Calculated properties

Compound & Symmetry & Method & Average volume per atom [Å^3/atom] \\
\hline
ZnInGa & P4/nmm & r²SCAN-L & 19.9 \\